| crystal | case | method | remark | isotropic ¹⁷O hyperfine coupling a [MHz] | axial ¹⁷O hyperfine coupling b (A∥ = a + 2b) [MHz] | quadrupole coupling eQVzz/h of ¹⁷O [MHz] | net spin on the atom (in its Voronoi cell) [electrons] |
|---|---|---|---|---|---|---|---|
| theta-Al2O3 | complex of a missing aluminum atom and nitrogen substituting for oxygen, charge -1, spin 1/2, on the Al site with 4 O at a mean 1.77 Å and the O site with 3 Al at a mean 1.79 Å, about C1 symmetry, nucleus: O with 3 Al at 1.76 to 1.89 Å, 3.12 Å from the atom with the most spin | PBEsol on HSE06 geometries | this charge is never the stable one | -4.27 | -2.99 | 2.50 | 0.019 |